Calculated properties

1. O_i in amorphous In2O3, Fermi level at the conduction band minimum, against ½O2: DD-PBE0 (remark: a learned potential made the glass; not checked against measurements, and a related check on crystals missed) formation energy standard deviation among defect sites, charge 0 0.27 eV, formation energy standard deviation among defect sites, charge -2 0.50 eV
2. substitutional nitrogen impurity (N_O) in amorphous In-Ga-Zn-O of composition In:Ga:Zn = 1:2:1, Fermi level at the conduction band minimum, against ½N2 and ½O2: r²SCAN (remark: a learned potential made the glass; not checked against measurements, and a related check on crystals missed; a single hole may be bound too weakly) formation energy standard deviation among defect sites, charge 0 0.18 eV
3. interstitial F in amorphous InGaZnO4 (cooling rate of 3 × 10¹² K/s), Fermi level at the conduction band minimum, against ½F2: DD-PBE0 (remark: a learned potential made the glass; not checked against measurements) formation energy standard deviation among defect sites, charge -1 0.21 eV
4. O vacancy occupied by a single H atom in amorphous In-Ga-Zn-O (In:Ga:Zn = 1:1:2), Fermi level at the conduction band minimum, against ½O2 and ½H2: HSE06 (remark: a learned potential made the glass; not checked against measurements) formation energy standard deviation among defect sites, charge +1 0.37 eV
5. oxygen vacancy in amorphous In–Ga–Zn–O (In:Ga:Zn = 3:1:2), Fermi level at the conduction band minimum, against ½O2: r²SCAN (remark: a learned potential made the glass; not checked against measurements; some of its traps are shallow in r2SCAN, and may ionise in a larger cell) formation energy standard deviation among defect sites, charge 0 0.36 eV
6. oxygen vacancy in amorphous In–Ga–Zn–O (In:Ga:Zn = 10:1:1), Fermi level at the conduction band minimum, against ½O2: HSE06 (relaxed in HSE06) (remark: a learned potential made the glass; not checked against measurements) formation energy standard deviation among defect sites, charge +2 0.66 eV
7. hydrogen interstitial (H_i) in a-In-Ga-Zn-O with In:Ga:Zn = 1:3:6, Fermi level at the conduction band minimum, against ½H2: r²SCAN (remark: a learned potential made the glass; not checked against measurements; some of its traps are shallow in r2SCAN, and may ionise in a larger cell) formation energy standard deviation among defect sites, charge -1 0.39 eV
8. V_O+H complex in a-InZnO with In:Zn = 1:5, Fermi level at the conduction band minimum, against ½O2 and ½H2: r²SCAN (remark: a learned potential made the glass; not checked against measurements) formation energy standard deviation among defect sites, charge +1 0.32 eV
9. V_O+H complex in a-GaZnO with Ga:Zn = 1:5, Fermi level at the conduction band minimum, against ½O2 and ½H2: HSE06 (remark: a learned potential made the glass; not checked against measurements) formation energy standard deviation among defect sites, charge +1 0.42 eV
10. substitutional nitrogen impurity (N_O) in amorphous In-Ga-Zn-O of composition In:Ga:Zn = 5:1:3, Fermi level at the conduction band minimum, against ½N2 and ½O2: HISS (remark: a learned potential made the glass; not checked against measurements, and a related check on crystals missed; a single hole may be bound too weakly) formation energy standard deviation among defect sites, charge 0 0.30 eV
11. interstitial F in amorphous In-Zn oxide (In:Zn = 5:1), Fermi level at the conduction band minimum, against ½F2: HISS (remark: a learned potential made the glass; not checked against measurements) formation energy standard deviation among defect sites, charge -1 0.32 eV
12. oxygen vacancy in amorphous indium–zinc oxide (In:Zn atomic ratio 1:1), Fermi level at the conduction band minimum, against ½O2: HISS (remark: a learned potential made the glass; not checked against measurements; some of its traps are shallow in r2SCAN, and may ionise in a larger cell) formation energy standard deviation among defect sites, charge 0 0.43 eV
13. fluorine interstitial (F_i) in a-In-Ga-Zn-O with In:Ga:Zn = 4:2:3, Fermi level at the conduction band minimum, against ½F2: HSE06 (relaxed in HSE06) (remark: a learned potential made the glass; not checked against measurements) formation energy standard deviation among defect sites, charge -1 0.49 eV
14. oxygen interstitial (O_i) in a-In-Ga-Zn-O with In:Ga:Zn = 4:1:1, Fermi level at the conduction band minimum, against ½O2: DD-PBE0 (remark: a learned potential made the glass; not checked against measurements, and a related check on crystals missed) formation energy standard deviation among defect sites, charge 0 0.27 eV, formation energy standard deviation among defect sites, charge -2 0.39 eV
15. doubly H-occupied O vacancy in amorphous indium gallium oxide (In/Ga = 1/5), Fermi level at the conduction band minimum, against ½O2 and ½H2: HSE06 (remark: a learned potential made the glass; not checked against measurements) formation energy standard deviation among defect sites, charge +2 0.54 eV, formation energy standard deviation among defect sites, charge 0 0.21 eV
16. F_i in amorphous Ga2O3, Fermi level at the conduction band minimum, against ½F2: HSE06 (remark: a learned potential made the glass; not checked against measurements) formation energy standard deviation among defect sites, charge -1 0.25 eV
17. F on O's site in amorphous In-Ga-Zn oxide (In:Ga:Zn = 2:1:3), Fermi level at the conduction band minimum, against ½F2 and ½O2: DD-PBE0 (remark: a learned potential made the glass; not checked against measurements) formation energy standard deviation among defect sites, charge +1 0.48 eV
18. substitutional nitrogen impurity (N_O) in amorphous In-Ga-Zn-O of composition In:Ga:Zn = 2:1:1, Fermi level at the conduction band minimum, against ½N2 and ½O2: DD-PBE0 (remark: a learned potential made the glass; not checked against measurements, and a related check on crystals missed) formation energy standard deviation among defect sites, charge +1 0.43 eV, formation energy standard deviation among defect sites, charge -1 0.27 eV
19. Cl on O's site in amorphous In-Ga-Zn oxide (In:Ga:Zn = 1:3:2), Fermi level at the conduction band minimum, against ½Cl2 and ½O2: HSE06 (remark: a learned potential made the glass; not checked against measurements; some of its traps are shallow in r2SCAN, and may ionise in a larger cell) formation energy standard deviation among defect sites, charge -1 0.53 eV
20. a-In-Ga-O (In:Ga = 1:1) containing an Cl_i defect, Fermi level at the conduction band minimum, against ½Cl2: HSE06 (relaxed in HSE06) (remark: a learned potential made the glass; not checked against measurements) formation energy standard deviation among defect sites, charge -1 0.43 eV
21. an O vacancy holding one H in amorphous In-Zn oxide (In:Zn = 2:1), Fermi level at the conduction band minimum, against ½O2 and ½H2: HISS (remark: a learned potential made the glass; not checked against measurements) formation energy standard deviation among defect sites, charge +1 0.28 eV
22. oxygen vacancy in amorphous In–Ga–Zn–O (In:Ga:Zn = 5:1:6), Fermi level at the conduction band minimum, against ½O2: r²SCAN (remark: a learned potential made the glass; not checked against measurements; some of its traps are shallow in r2SCAN, and may ionise in a larger cell) formation energy standard deviation among defect sites, charge 0 0.39 eV
23. a-Ga-Zn-O (Ga:Zn = 2:1) containing an H_i defect, Fermi level at the conduction band minimum, against ½H2: HSE06 (relaxed in HSE06) (remark: a learned potential made the glass; not checked against measurements) formation energy standard deviation among defect sites, charge +1 0.24 eV, formation energy standard deviation among defect sites, charge -1 0.39 eV, RMS deviation of the formation energy from its site average (q = -1, q = -1 limited to hydride configurations) 0.35 eV
24. N on O's site in amorphous In-Ga-Zn oxide (In:Ga:Zn = 1:1:4), Fermi level at the conduction band minimum, against ½N2 and ½O2: r²SCAN (remark: a learned potential made the glass; not checked against measurements, and a related check on crystals missed; a single hole may be bound too weakly) formation energy standard deviation among defect sites, charge 0 0.18 eV